Simulation summary

| Compound | Space group | Method | Remark | Result |
|---|---|---|---|---|
| cubic TiN(100)/eulytite-type Bi4Ge3O12(110) interface | - | r2SCAN+rVV10 | - | minimum distance across the interface d_min 1.84 Å; interface dipole -1.72 eV |
| bcc W(110)/hexagonal Co(0001) interface, lattice match 2 | - | r2SCAN+rVV10 | - | interfacial work of separation 5.40 J/m²; minimum distance across the interface d_min 2.53 Å; work function of W minus that of Co 0.00195 eV |
| hexagonal Nb2GaC(0001)/cubic GeTe(111) interface | - | r2SCAN+rVV10 | this method failed a lab check: work of separation | interfacial work of separation 2.72 J/m² |
| interface between Si0.6Sr0.4O1.6 and GaN | - | r2SCAN with hybrid band edges | a learned potential made the glass | valence band discontinuity ΔEv (positive if higher in GaN) 1.91 eV |
| PbTiO3–CaGe0.5Sn0.5O3 heterointerface, coherently strained to (001)-oriented LaAl0.5Ga0.5O3 | - | a dielectric-dependent hybrid + SOC | - | valence band discontinuity ΔEv (positive if higher in PbTiO3) 1.97 eV; theoretical band gap Eg of PbTiO3 2.24 eV; theoretical band gap Eg of CaGe0.5Sn0.5O3 4.90 eV |
| bcc K(110)/orthorhombic MoP2(111) interface | - | r2SCAN+rVV10 | - | interfacial work of separation 1.12 J/m²; minimum distance across the interface d_min 3.05 Å; work function of K minus that of MoP2 -2.47 eV |
| monolayer SnS on Ti3C2Cl2 | - | r2SCAN+rVV10 with HSE06 band edges | this method failed a lab check: a barrier's change between two contacts, against spectra | ΦBn 1.57 eV; ΦBp 0.572 eV |
| CoNi3 | Pmma, #51 | r2SCAN | - | ρ_calc 9.23 g/cm3; signed distance to the hull of all other phases (positive above) 31 meV per atom; cohesive energy 4.65 eV/atom; density of states at the Fermi level 1.11 per eV per atom |
| cubic NaF(100)/cubic BaSe(100) interface, lattice match 2 | - | r2SCAN+rVV10 | - | interfacial work of separation 0.357 J/m²; minimum distance across the interface d_min 2.87 Å; interface dipole -0.868 eV |
| monolayer Sb2Te3 stacked on monolayer PdSe2 | - | r2SCAN+rVV10 with HSE06 band edges | - | conduction band discontinuity ΔEc (positive if higher in Sb2Te3) -0.825 eV |
| monoclinic SrBi2O4(100) on top of tetragonal CuInSe2(101) | - | r2SCAN+rVV10 with HSE06 band edges | - | valence band discontinuity ΔEv (positive if higher in SrBi2O4) -1.16 eV; conduction band discontinuity ΔEc (positive if higher in SrBi2O4) 1.63 eV |
| TiTa2InB4 | Pmmm, #47 | r2SCAN | - | compression modulus 187 GPa |
| L12 trititanium aluminide | - | r2SCAN | - | magnitude of the spin polarisation of the Fermi-level density of states 0.00 % |
| cubic SrTiO3(110)/orthorhombic Sr2Nb2O7(010) interface | - | r2SCAN+rVV10 | - | interfacial work of separation 1.10 J/m²; minimum distance across the interface d_min 2.39 Å; interface dipole 0.100 eV |
| cubic InSb(110) on top of rhombohedral RbNdO2(0001), lattice match 2 | - | r2SCAN+rVV10 with HSE06 band edges | 4f levels left out | valence band discontinuity ΔEv (positive if higher in InSb) 0.0743 eV; conduction band discontinuity ΔEc (positive if higher in InSb) -4.63 eV |
| Ga0.125In0.875As–Al0.625Ga0.375As0.6875Sb0.3125 heterointerface, coherently strained to (001)-oriented In0.375Al0.625As | - | HSE06 + SOC | - | conduction band discontinuity ΔEc (positive if higher in Al0.625Ga0.375As0.6875Sb0.3125) 1.11 eV; valence band discontinuity ΔEv (positive if higher in Ga0.125In0.875As) 0.111 eV; theoretical band gap Eg of Ga0.125In0.875As 0.376 eV; theoretical band gap Eg of Al0.625Ga0.375As0.6875Sb0.3125 1.59 eV |